Simulation summary

ZrScPSe (space group R3m, rhombohedral) by r²SCAN -> unscreened free-carrier plasma energy ħω_p 2.18 eV, smallest principal Drude plasma energy ħω_p 1.45 eV, lowest plasmon energy 18.71 eV, solar absorptance α_s (opaque) 51 %, fraction of daylight transmitted by a 10-nm-thick film 45 %, bandwidth of hyperbolic dispersion 0.00 eV
U3RhCs2O12 (space group R-3m, rhombohedral) by r²SCAN -> E_f -2.71 eV/atom
InBaF5 (space group P212121, orthorhombic) by HSE06 -> theoretical band gap 6.52 eV
TiScLiO4 (space group Imma, orthorhombic) by r²SCAN -> mean Bader basin volume V_Bader of Li 3.5 Å^3, mean Bader basin volume V_Bader of Sc 8.3 Å^3, mean Bader basin volume V_Bader of Ti 6.8 Å^3, mean Bader basin volume V_Bader of O 15.1 Å^3
Mo5Li12O17 (space group P-1, triclinic) by r2SCAN+U -> average volume per atom 9.2 A^3/atom
C16H30NiO6 (space group P-1) by r2SCAN+rVV10 -> electron effective mass at 21° from [1−10] 10 m_e, electron effective mass at 30° from [11−1] 19 m_e
PuCe2Na3Te6 (space group C2/m, monoclinic) by r2SCAN+rVV10 -> electron effective mass 14.00 m_e
Rb3Cs2F6 (space group C2/m, monoclinic) by r²SCAN -> Cs 5p orbital occupancy per atom 5.9, DOS-weighted average of E − E_F over occupied Cs 5p states -5.00 eV, Rb 4p orbital occupancy per atom 6.0, DOS-weighted average of E − E_F over occupied Rb 4p states -7.25 eV, F 2p orbital occupancy per atom 5.7, DOS-weighted average of E − E_F over occupied F 2p states -0.57 eV
NaKSe3 (space group Cmc21, orthorhombic) by r2SCAN+rVV10 -> electron effective mass 0.58 m_e
SnZnBi2O6 (space group P21/c, monoclinic) by HSE06 -> theoretical band gap 4.03 eV
SnCo4Se8 (space group F-43m, cubic) by r²SCAN -> mean Bader basin volume V_Bader of Co 10.7 Å^3, mean Bader basin volume V_Bader of Sn 22.4 Å^3, mean Bader basin volume V_Bader of Se 25.8 Å^3
AgPd2Ca2 (space group C2/c, monoclinic) by r²SCAN -> unscreened free-carrier plasma energy ħω_p 4.10 eV, smallest principal Drude plasma energy ħω_p 3.69 eV, lowest plasmon energy 8.07 eV, plasmonic quality factor −ε_1/ε_2 at 633 nm 0.35, solar absorptance α_s (opaque) 42 %, fraction of daylight transmitted by a 10-nm-thick film 39 %
NiCuTl2F6 (space group P4/mmm, tetragonal) by r2SCAN+U -> energy offset ΔE to the next same-spin valence band 0.00 eV
KNaTl2O2 (space group Cm) by r²SCAN -> theoretical band gap 1.37 eV
NdPrCs2S4 (space group P2/m, monoclinic) by r2SCAN+rVV10 -> electron effective mass for density of states calculations 1.2 m_e, effective density of states for electrons at T = 300 K 3.3e+19 per cm³, CB1–CB2 separation 0.00 eV, m_h* 1.1 m_e, m*_DOS,h 2.0 m_e, valence-band effective DOS at 300 K 7.1e+19 per cm³
M-type hexaferrite Fe12LaO19 by r2SCAN+U -> m_h* (ab plane) 9.4 m_e